Compound & Symmetry & Case & Theory & Remark & Result \\
\hline
Cl5F3Pd2 & Cm, no. 8 & - & HSE06 & - & calculated band gap 1.52 eV \\
Cs4CuKO2Te & P4/mmm, no. 123 & - & GGA-PBEsol & - & volume 34.7 Å³ per atom \\
tetragonal yttrium dicarbide & - & (001) biaxial strain, ε = -2% & r²SCAN & without LO-TO splitting & top optical phonon 1672 cm⁻¹ \\
ordered Hf0.5Zr0.5S2 & C2/m, no. 12 & -4.5% axial strain along [010] at fixed cross-section & HSE12s & - & calculated smallest direct gap 1.300 eV \\
Cd4Se3Te & Pmm2 & - & HSE06 & - & calculated band gap 1.29 eV \\
Al6As5Bi2Ga & R3m, no. 160 & - & AM05 & doubtful: it includes the strain energy of another functional's geometry & energy of formation -0.18 eV per atom \\
Bi3SbSi2Zn2 & C2, no. 5 & - & GGA-PBEsol & - & mean distance from the Zn site to its 4 nearest neighbours 2.678 Å \\
Al2SbBi & P-4m2 & - & GGA-PBEsol & - & calculated band gap 0.52 eV \\